Computed values

At the r²SCAN level, the (0001) surface of In2BiTe (P-3m1) shows a surface energy σ of 0.0 J m⁻². According to HSE, indium sulfide iodide (Pmmn) has a calculated bandgap energy of 2.2 eV. According to HSE06 with spin-orbit coupling where it matters, at 300 K, In2MoO6 (P42/mnm) has an electron density-of-states effective mass (HSE06) of 0.71 mₑ. At the RPBE level, the (121) surface plane of Nb2CuSi2 (Immm) shows a RPBE E_ads(H2O, molecular) of -0.61 eV. According to r2SCAN+rVV10, NaPtCu (P4/nmm) has a crystal density of 8.79 g/cm^3, an energy above the convex hull of competing phases of 330 meV per atom, a cohesive energy E_c of 3.68 eV atom⁻¹ and a D(E_F) of 0.28 per eV per atom. According to HSE, Li4Cr3Ti3V2O16 (P1) has a calculated bandgap energy of 1.6 eV. According to r²SCAN, TcGaGe (I4/mmm) has a minimum swap energy ΔE_swap over pairs of unlike atoms of -0.04 eV. At the r²SCAN level, Ru2NbAl (Fm-3m) shows a net magnetic moment μ of 0.0 μB/atom. According to r2SCAN+U, a neutral Ni vacancy in Ni5O8 (R-3m) (Ni-rich) has an E_form of 4.9 eV. According to r2SCAN+rVV10, Cu2ZnGeTe3Se (Cm) has a net magnetic moment μ of 0.0 μB/atom. At the r²SCAN level, La2Ag5Al5 (Pmmm) shows a bulk modulus K of 91 GPa. According to r²SCAN, AlB2-type ZrB2 (P6/mmm) has a crystal density of 6.07 g/cm^3, a cohesive energy E_c of 7.07 eV atom⁻¹ and a D(E_F) of 0.092 per eV per atom. Measurements on it find a density of 6.1 g/cm³ (pore-free) and a cohesive energy of 7.11 eV per atom (hexagonal, atomization energy from thermochemical data at 298 K). At the r²SCAN level, CuAlTeSe (I2_12_12_1) shows an atomic volume of 24 Å^3/atom. At the RPBE level, the (100) surface plane of BiIn4Te3 (I4/mmm) (remark: relaxed again to a volume 9% larger than its try's) shows a DFT-RPBE CO adsorption energy of -0.01 eV, a DFT-RPBE COOH adsorption energy of 0.40 eV and a CO adsorption energy minus COOH adsorption energy using the RPBE functional of -0.42 eV. At the HSE level, Ca3PbSe4 (Pmmm) shows an enthalpy of formation of -1.8 eV atom⁻¹. At the r2SCAN+rVV10 level, YCu2Ga3 (C2/m) shows a net magnetic moment μ of 0.0 μB/atom.